Formula  Symmetry  System  Method  Remark  Result  measured
beta-dibarium titanate  -  Rb at the Ba position (Rb_Ba) (6-fold site), 1 out of 8  HSE06 hybrid DFT  -  calculated maximum gap around the Fermi energy 3.302 eV; calculated HOMO-LUMO gap 2.235 eV; total spin magnetic moment of the cell 1 Bohr magnetons; maximum site-projected spin moment 0.502 Bohr magnetons  -
triclinic GaSeS  P1, triclinic  neutral Se vacancy (V_Se) (2-fold site), periodic cell with 36 atoms  DSH  -  calculated maximum gap around the Fermi energy 1.910 eV; calculated HOMO-LUMO gap 1.910 eV  -
monoclinic ordered Mg0.375Cd0.25Zn0.375S  Pm, monoclinic  In at the Mg position (In_Mg) (site 3 of 3), 1 out of 6  DFT (PBEsol)  doubtful: the moment doesn't fit the electron count, so bands are partly filled on this k-mesh  calculated maximum gap around the Fermi energy 1.320 eV; calculated HOMO-LUMO gap 0.000 eV  -
GeSiO4  I-4  Al substituting for Ge, 1 in 5  DFT (PBEsol)  -  calculated maximum gap around the Fermi energy 5.020 eV; calculated HOMO-LUMO gap 0.000 eV  -
monoclinic Cs6Tl3Ti3Br16Cl2  Cm, monoclinic  pair arrangement: intermediate  HSE06 hybrid DFT  doubtful  calculated maximum gap around the Fermi energy 2.630 eV  -
In2AlAs2Sb  Cm  Te substituting for As (next to 1 Al and 3 In), 1 in 12  HSE06 hybrid DFT  -  calculated maximum gap around the Fermi energy 0.635 eV; calculated HOMO-LUMO gap 0.000 eV  -
tetragonal VNbW2O10  P4mm, tetragonal  neutral O vacancy (Vac_O) (next to 1 V and 1 W), periodic cell with 28 atoms  r2SCAN+rVV10  doubtful: the moment doesn't fit the electron count, so bands are partly filled on this k-mesh  calculated maximum gap around the Fermi energy 2.218 eV; calculated HOMO-LUMO gap 0.000 eV  -
triclinic ordered Cd0.75Hg0.25S  P1, triclinic  Bi at the S position (Bi_S) (site 8 of 8), 1 out of 16  r2SCAN+D3(BJ)-ATM  -  calculated maximum gap around the Fermi energy 0.264 eV; calculated HOMO-LUMO gap 0.000 eV  -
γ-indium(II) selenide  -  Au at the In position (Au_In) (site 2 of 2), dopant: Au, 12.5%  optB88-vdW  -  calculated maximum gap around the Fermi energy 0.243 eV; calculated HOMO-LUMO gap 0.000 eV  undoped InSe (rhombohedral, R3m): band gap = 1.32 eV (indirect)
monoclinic ScTl2BiS4  P2/m, monoclinic  Se at the S position (Se_S) (6-fold site), 1 out of 16  HSE06 hybrid DFT  -  calculated maximum gap around the Fermi energy 1.159 eV; calculated HOMO-LUMO gap 1.159 eV  -
CoPSe  Pca21  As substituting for P, 1 in 8  HSE06 hybrid DFT  -  calculated maximum gap around the Fermi energy 1.659 eV; calculated HOMO-LUMO gap 1.659 eV  -
orthorhombic Al4NP3  Amm2, orthorhombic  neutral N vacancy (V_N), periodic cell with 32 atoms  HSE06 hybrid DFT  -  calculated maximum gap around the Fermi energy 0.852 eV; calculated HOMO-LUMO gap 0.000 eV  -